DFT results

With GGA-PBE, we obtain for tetragonal Mg₅Cd₂O₇ [I4/mmm] (under biaxial strain of -3% in the (001) plane) an a of 3.063 Å, a c-axis length of 31.95 Å, a theoretical density of 5.079 g/cm³, an average nearest-neighbor distance ⟨dNN⟩ of 2.123 Å, a minimum distance from Cd to its nearest neighbors of 2.166 Å and a maximum first-shell bond length around cadmium of 2.433 Å.